the study of adsorption in HSE06 (starting from r2SCAN's structures) run on NaAgGa₂O₄ (01-12) (P-3m1) (remark: at this coverage) finished: adsorption energy of H by HSE06 = 0.48 eV